Task: estimate the HSE06 on r²SCAN geometries result for an O atom (bonded to 1 In and 2 Ga; 3.69 Å from the defect) at interstitial H (charge +1; as a hydroxyl; nearest metals Zn at 2.4 Å, Zn at 2.4 Å, In at 2.7 Å, In at 2.9 Å and Ga at 3.0 Å) in amorphous In-Ga-Zn oxide (In:Ga:Zn = 3:1:1) (remark: such values missed their lab check; a learned potential made the glass).
Answer: C_Q(¹⁷O) 5.80 MHz

Task: estimate the PBEsol on HSE06 geometries result for a nearest-neighbor Y_Hf–Y_Hf pair in m-HfO2 (charge -1, spin 1/2, about C1 symmetry, nucleus: Y with 7 O at 2.17 to 2.34 Å, part of the defect, 2.33 Å from the atom with the most spin) (remark: a lower, rearranged state exists; the isotropic part lacks core polarization).
Answer: isotropic part of the ⁸⁹Y hyperfine tensor 3.12 MHz and axial component b of the ⁸⁹Y hyperfine tensor (where A∥ = a + 2b) 0.05 MHz

Task: estimate the LC-ωPBE-D3(BJ)/SMD//B3LYP-D4 result for the cleavage of the Ge-H bond in GeH2(GeH3)-H (Ge cluster model) by aqueous NH2O⁻ (plus 3 explicit H2O, etchant conc. 1 M, proceeding associatively on a path other than the lowest found) (remark: this method missed its lab check; ωB97M-V's barriers for Ge and SiGe are far above those from measured etch rates).
Answer: overall free-energy barrier ΔG‡ (25 °C, largest climb from the reactants or any earlier minimum) 128.5 kJ/mol

Q: What does transition-state theory on r²SCAN+rVV10 give for a lone Ti adatom at a square-microfaceted A step on Re(0001) (remark: this method missed its lab check on barriers)?
A: The terrace hopping rate per path at 25 °C is 4.5e+10 s⁻¹ and the terrace hopping rate per path at 100 °C is 9.8e+10 s⁻¹.

Q: What does r2SCAN give for B on Si's site with added H near the SiO2/Si(001) interface, model 2 (d_int = 2.8 Å (in Si, from interface #1)) (remark: one site in one model; one charge is only metastable; the same calculation in HSE06 missed its lab check)?
A: The Et − Ev (-1/-2), Si is 1.30 eV.

Q: What does HSE06 give for a nearest-neighbor C_Ge–N_Ge pair in Ge (at the measured lattice, charge -2, spin 1/2, about C1 symmetry, nucleus: N with 1 C at 1.24 Å and 1 Ge at 1.86 Å, part of the defect, 4.2 Å from the atom with the most spin) (remark: probably depends on the cell's size)?
A: The smallest-magnitude principal value of the ¹⁴N hyperfine tensor is 0.70 MHz, the ¹⁴N principal hyperfine coupling constant (middle by magnitude) is 0.73 MHz, the ¹⁴N HFC tensor principal value of greatest magnitude is 0.79 MHz and the core polarisation term of the ¹⁴N isotropic HFCC is 0.04 MHz.

Q: What does r2SCAN give for layered hexagonal AlN co-doped with 16.7 cat% Be and 16.7 cat% Ge, held flat (cell and ions relaxed to zero stress, single Al32Be8Ge8N48 SQS cell) (remark: not checked against measurements)?
A: The a-axis length is 3.217 Å and the c-axis lattice constant is 4.305 Å.

Q: What does r²SCAN+rVV10 give for the reaction BH2* → BH* + H* (decomposition of an adsorbed fragment; the group's H moves to a surface C atom that is two bonds from its site) at two neighbouring top atoms (C-BH2 and bare C) on diamond(111) with H covering the rest of the surface (simulation box cross-sectional area: 0.88 nm2)?
A: The TS bond length of the new H-C bond is 1.48 Å, the saddle-point distance R(B···H) of the bond broken in the reaction is 1.46 Å and the lower limit of the transition-state imaginary vibrational frequency is 1484 cm^-1.

Q: What does rev-vdW-DF2 give for RhO on the (100) surface of rhodium (remark: this method missed its lab check)?
A: The E_form (ref. Rh(s), H2O(g), H2(g)) is 1.20 eV.

Task: estimate the r2SCAN result for an In atom (neighbours O at 2.07, 2.11, 2.12, 2.14 and 2.53 Å; nearest metal Ga at 3.05 Å; 4.14 Å from the defect) at an O vacancy with one H 2.1 Å away (charge 0; as H on metal; the missing O was bonded to 1 In, 1 Ga and 2 Zn; the metals nearest to the vacant site are Zn at 1.6 Å, Zn at 1.9 Å, In at 2.2 Å, Ga at 3.0 Å and Ga at 3.5 Å) in amorphous InGaZnO_x (In/Ga/Zn molar ratio 1/1/2) (remark: a learned potential made the glass; it may ionize in a larger cell; this form is never the stable one in HSE06).
Answer: site-projected s spin magnetisation (PAW sphere) 0.003 electrons, p spin population ρp inside the atom's PAW sphere 0.002 electrons and l = 2 spin population in the atom's PAW augmentation sphere 0.000 electrons

Q: What does r²SCAN+rVV10 give for a VN(001)/P4mm-PbTiO3(001)/VN(001) capacitor under short-circuit boundary conditions (16 cation planes thick, ending in TiO2 below and PbO above, rock-salt VN strained to fit the film, abrupt single-domain model, at the bottom electrode) (remark: this method missed its lab check; the electrode is strained by up to 5.3%; sensitive to spin; carriers spilled into the film in r2SCAN+rVV10, so barriers and fields reflect a pinned band edge, not the interface; sensitive to the k-mesh; includes any change in the interface's bonding)?
A: The effective screening length λ_eff is 0.013 Å.

Q: What does r²SCAN+rVV10 give for the reaction Si-O + H2S → Si-SH + H-O of one molecule with one Si-O bond in Si40O40N18C10H14 model of amorphous SiOCN with 11 at.% hydrogen (one bond selected for low ETS, r = 1.63 Å, CN(attacked Si) = 4 O, CN(leaving O) = 2 Si, θ(Si–O–Si) = 144°) (remark: not checked against measurements; the glass is a bond-switching model)?
A: The pre-reactive complex energy relative to the separated reactants (free molecule and empty glass) is -0.64 eV.

Task: estimate the HSE06 (relaxed in HSE06) result for interstitial H in amorphous InGaZnO4 of low density (5.24 g/cm³) (168-atom sample no. 8) (remark: a learned potential made the glass; the activation energy is too high, to judge by measurements).
Answer: long-range migration barrier from the lowest-energy site, charge state +1 1.39 eV

Q: What does PBEsol on r²SCAN geometries give for Ta on Ru's site in amorphous Ru80P20 (mean over sites) (remark: not checked against measurements; a learned potential made the glass; sites were chosen for an easy hop of the host's atom)?
A: The defect-pair binding energy with a neighbouring V_Ru (positive: attractive, negative: repulsive) is 0.17 eV and the Em (hop into adjacent Ru vacancy) is 0.46 eV.

Q: What does HSE06 give for the Pt_Al defect in corundum (Al2O3) (charge -2, spin 1/2, about C1 symmetry, nucleus: Pt with 3 O at 2.01 to 2.12 Å, part of the defect and with the most spin) (remark: transition-metal guests' couplings missed their lab check; this charge is never the stable one; the orbital term is left out, and may be large)?
A: The b(¹⁹⁵Pt) (A∥ = a_iso + 2b) is -279 MHz.

Q: What does HSE06 give for B on Si's site next to Ga on Si's site in diamond cubic Si (Fd-3m) (net spin 1 μB at charge -1 and 0 μB at charge -2) (remark: the pair isn't bound at some charges; such values missed their lab check)?
A: The effective vibrational energy ħΩ of the charge -1 state along the -1/-2 configuration coordinate is 23 meV, the E_rel (q = -2, from the q = -1 geometry) is 0.20 eV, the Huang–Rhys S of the final charge state -2 after a vertical transition at the geometry of charge state -1 is 5.9, the effective vibrational energy ħΩ of the charge -2 state along the -1/-2 configuration coordinate is 34 meV and the free-to-bound emission linewidth at 0 K (electron capture in charge state -1) is 0.20 eV.

Q: What does r²SCAN+rVV10 give for the reaction O-H* + SiI4 → O-SiI3* + HI (first ligand exchange) on α-cristobalite SiO2(101) slab with 4.9 single Si–OH groups per square nanometer of surface (simulation box cross-sectional area: 1.63 nm2)?
A: The ZPVE correction to ΔE‡ referenced to the adsorbed reactants is 0.00 eV, the ZPE(TS) − ZPE(separated reactants) is 0.01 eV, the ΔZPE_ads (pre-reaction state) is 0.02 eV and the reaction zero-point energy change ΔZPE (infinitely separated reactants to infinitely separated products) is -0.13 eV.

Task: estimate the ωB97X-D3(BJ) result for the reactant complex of the gas-phase protolysis MoHCp2(OH) + H2O → MoCp2(OH)2 + H2 (total electron spin 0).
Answer: Mo–H separation for the bond that undergoes scission in the reaction 1.66 Å, Mayer bond order (MBO) of the Mo–H bond cleaved during the reaction 0.84, H–O separation for the bond that undergoes scission in the reaction 0.99 Å, Mayer bond order (MBO) of the H–O bond cleaved during the reaction 0.96, Mo–O distance (bond formed in the reaction) 3.82 Å and Mayer bond order of the Mo–O bond formed in the reaction 0.03

Q: What does r²SCAN+rVV10//rev-vdW-DF2 give for the reaction Zr(N(CH3)2)3(Cp)* + H* → Zr(N(CH3)2)3* + CpH* on Al-terminated D023-ZrAl3(110) (remark: the same calculation in rev-vdW-DF2 missed its lab check; a lower path, on which other bonds change too, may exist; a lower minimum lies just before the saddle)?
A: The activation energy Ea (reference: reactants adsorbed separately) is 1.34 eV.

Task: estimate the r²SCAN+rVV10 result for polar orthorhombic (Pca21) Hf0.5Zr0.5O2 with Ga on 3.12% of the cation sites, Sc on 3.12% of the cation sites and compensating vacancies on 1.56% of the O sites (stress-free, one quasi-random Hf15Zr15GaScO63 cell, single domain, axis 1 the long one and 3 along the polarization as counted from fluorite) (remark: not checked against measurements).
Answer: 33 component of the piezoelectric stress tensor e -1.29 C/m², 31 component of the piezoelectric stress tensor e -1.39 C/m², 32 component of the piezoelectric stress tensor e -1.48 C/m², 15 component of the piezoelectric stress tensor e -0.20 C/m² and 24 component of the piezoelectric stress tensor e 0.73 C/m²

Task: estimate the r2SCAN result for a nearest-neighbor Te_As–V_Ga pair in CuAu-I ordered In0.5Ga0.5As (In and Ga in alternate (001) planes (the real alloy is mostly random), charge -2, atom: Te with 1 Ga at 2.65 Å and 2 In at 2.80 Å, part of the defect).
Answer: net Bader charge on Te in the ground state -0.44 e

Task: estimate the r²SCAN+rVV10 result for the reaction Si-O + H2 → Si-H + H-O of one molecule with one Si-O bond in ZrSiO4 glass (for cleavage of one typical Si–O bond of length 1.65 Å, Si center bound to 4 O, departing O bound to 1 Si and 2 Zr, angles at O of 98° and 139° to the bond) (remark: not checked against measurements; a learned potential made the glass; the search is unsure in glasses with a metal).
Answer: pre-reactive complex energy relative to the separated reactants (free molecule and empty glass) 0.12 eV

Task: estimate the HSE06 on r²SCAN geometries result for an O atom (bonded to 1 In and 2 Ga; 2.56 Å from the defect) at an O vacancy (charge 0; the missing O was bonded to 1 In and 2 Ga; nearest metals Ga at 1.6 Å, In at 1.7 Å, Ga at 1.9 Å, Ga at 3.0 Å and Ga at 3.4 Å) in In-Ga-O in the amorphous phase (In:Ga at. ratio 1:2) (remark: such values missed their lab check; a learned potential made the glass).
Answer: C_Q(¹⁷O) 4.82 MHz

Q: What does ωB97X-D3(BJ) give for the gas-phase abstraction pathway from RhH(PF3)4 + Cl to Rh(PF3)4 + HCl?
A: The Hirshfeld charge q(Rh) in the first product is -0.02 e, the newly formed Cl–H bond distance in product 2 is 1.28 Å, the BO_Mayer(Cl–H) of the new bond in product 2 is 0.99 and the partial atomic charge of chlorine in the second product (Hirshfeld method) is -0.13 e.